DFT results

hexagonal ZrRuSi (P6̄2m, no. 189), +4.5% axial strain in the [112̄0] direction by TM → 193 nm refractive index 1.946, k (193 nm) 1.995